[r2SCAN+rVV10] CuInTeS (Cc), (11-1) surface: γ_surf = 0.55 J/m^2
[r2SCAN+rVV10] (001) tetragonal SnMgLiNaSe4 surface (I-4): γ_surf = 0.58 J/m^2
[r²SCAN] (331) cubic double perovskite MoFeSr2O6 surface: γ_surf = 1.16 J/m^2
[GGA-PBEsol] (111) tetragonal Ga2ZnTa surface (P4/mmm): γ_surf = 0.76 J/m^2
[r²SCAN] (0001) hexagonal HfSc3N surface (P63/mmc): γ_surf = 1.24 J/m^2
[r²SCAN] (110) tetragonal NbTa surface (P42/mmc): γ_surf = 2.44 J/m^2
[r2SCAN+rVV10] (010) monoclinic Al3BaLiN4 surface (Cm): γ_surf = 1.96 J/m^2
[r²SCAN] LiCaAlN2 (P21/c), (11-1) surface: γ_surf = 1.27 J/m^2